second transition state in the aqueous cleavage of the Si-N bond of Si(OSi(OH)3)(OH)2-NHSiH3 (a cluster model of nitride with silica on it) by HF with H3PO4, 3 further explicit waters, etchant at 1 mol/L, its parts already together, associative path; at this point: Si-N breaks
functional: ωB97M-V/SMD//B3LYP-D4
Wiberg bond index (WBI) for the Si-N bond to the departing group: 0.22
central Si atomic charge (IAO): 1.95 e
leaving N atom charge (IAO): -0.98 e